Simulation summary

Task: estimate the DFT-HSE06 result for a film, in (100) orientation, of Ta₂WMn (about 9 Å thick ({110} on the underlying cubic axes), with Cu for the outermost Mn).
Answer: electron work function 4.66 eV

Q: What does DFT-PBEsol give for orthorhombic Sr₂Cu (Pnma)?
A: The V/N is 36.0 Å³/atom.

Task: estimate the DFT-HSE06 result for the (0001) surface plane of hexagonal FeCo₃Ni₃ (P6₃/m) (10.0 Å film) (remark: doubtful).
Answer: mean density of states in a window of roughly ±0.2 eV centred on EF 0.199 states/eV per atom and spin polarization ratio near the Fermi energy 14.67 %

Q: What does r2SCAN+rVV10 give for hexagonal Sc₂GeTe (P6₃/mmc) (remark: doubtful: it includes the strain energy of another functional's geometry)?
A: The E_form is -1.23 eV/atom.

Q: What does DFT-PBEsol give for the (100) surface of RbCrI3 (C2/m) (20.4 Å film)?
A: The net spin moment is 0.80 μ_B/atom.

Q: What does DFT (LDA) give for the (1 0 0) surface plane of orthorhombic Y₃GeC (Cmcm) (3.7 Å film) (remark: doubtful: the cells may differ in a second way, such as a distortion that only some of them made, so their differences needn't come from the stated change)?
A: The electron work function is 1.55 eV.

Q: What does DFT-r2SCAN give for a film, in (111) orientation, of Ni₆Zn₂N (about 12 Å thick (on the ordered crystal's own axes), with Co for the outermost Ni) (remark: doubtful)?
A: The electron work function is 4.66 eV.

Q: What does DFT-HSE06 give for the (10-10) surface plane of hexagonal UHg₂ (P6/mmm) (8.8 Å film)?
A: The electron work function is 4.39 eV.

Q: What does vdW-DF give for rhombohedral MgZr₂N (R3m)?
A: The mean density of states in a window of roughly ±0.4 eV centred on EF is 0.652 states/eV per atom.

Task: estimate the OFR2 result for orthorhombic La₂Ru₅Si₄ (Fmmm) (remark: doubtful: it includes the strain energy of another functional's geometry).
Answer: E_form -0.75 eV/atom

Q: What does r2SCAN+D3(BJ) give for W substituting for Cu in delafossite YCuO2 (R-3m) (1 in 13)?
A: The ΔE_sub is 3.00 eV.

Q: What does DFT-r2SCAN give for monoclinic Ag₄ZnCdGe₂Se₆Te₂ (Pm)?
A: The average distance between Zn and its 4 nearest neighbours is 2.554 angstrom and the average distance between Cd and its 4 nearest neighbours is 2.709 angstrom.

Q: What does MACE-MPA-0 (machine-learned potential) give for a neutral Al_Fe center in L21 TiFe₂Al (32-atom cell, from the pure elements)?
A: The formation enthalpy is 0.45 eV.

Q: What does r2SCAN+rVV10 give for the (0 1 0) surface plane of monoclinic MgMnBi₂S₄Br₂ (C2/m) (7.8 Å film) (remark: not the ground state)?
A: The ionization energy is 5.73 eV.

Q: What does r2SCAN+D3(BJ)-ATM give for an isolated sheet of orthorhombic NaH₃O₂ (Pbca) (1 layer)?
A: The electron affinity (EA) is 0.93 eV.

Task: estimate the r2SCAN+D3(BJ)-ATM+SOC result for the (1 0 0) surface plane of tetragonal LaSc₂Al₂ (P4/mbm) (12.8 Å film) (remark: doubtful: it includes the strain energy of another functional's geometry).
Answer: γ_surf 1.57 J/m^2